Computed values

Formula; Symmetry; Method; Bulk elastic modulus [GPa]
C2GaNb; P6_3mc; SevenNet-l3i5 (machine-learned potential); 211